Simulation summary

CdZnO4H4 [#6] by r2SCAN+D4 -> mass density 4.67 g/cm^3, energy relative to competing phases 44 meV per atom
beta-Co2As2O7 [#12] by r2SCAN meta-GGA -> mass density 4.85 g/cm^3, energy relative to competing phases 45 meV per atom, energy of cohesion 4.47 eV/atom
hexagonal MnPtGa [P63/mmc] by r2SCAN meta-GGA -> mass density 11.74 g/cm^3, energy of cohesion 4.57 eV/atom, density of states at the Fermi level 0.30 per eV per atom
NbEuO4 [#141] by r2SCAN meta-GGA -> mass density 5.63 g/cm^3, energy relative to competing phases 128 meV per atom, energy of cohesion 6.36 eV/atom